DD-PBE0 gives O_i in amorphous InGaZnO4 with a low mass density of 5.24 g/cm³ (at a site where it rests at charge 0 as a peroxide ion, with O bonded to Zn at 1.96 Å, Zn at 2.10 Å, In at 2.23 Å, and O bonded to Zn at 2.01 Å, In at 2.32 Å, Fermi level at the conduction band minimum, against ½O2) (remark: a learned potential made the glass; not checked against measurements, and a related check on crystals missed; a single hole may be bound too weakly; one site in one model) a formation energy (charge -1) of -0.30 eV. DD-PBE0 predicts that interstitial Cl in amorphous In-Ga-Zn oxide (In:Ga:Zn = 1:1:4) (mean over sites, Fermi level at the conduction band minimum, against ½Cl2) (remark: a learned potential made the glass; not checked against measurements) has a formation energy (charge -1) of -1.58 eV. RPBE//rev-vdW-DF2 predicts that ring-C6 adsorbed on Al-terminated Al3Ta(110) (ring-C6: a ring of bare carbon atoms) (remark: the same calculation in rev-vdW-DF2 missed its lab check) has a formation energy (against CH4(g) and H2(g)) of 14.05 eV. RPBE//rev-vdW-DF2 gives COOH adsorbed on the MeCp-precovered Ir(111) surface (1.9 MeCp/nm²) (slab area 1.61 × 10⁻¹⁴ cm² per cell) (remark: the same calculation in rev-vdW-DF2 missed its lab check on clean surfaces) a formation energy (against H2O(g), CH4(g) and H2(g)) of 2.11 eV.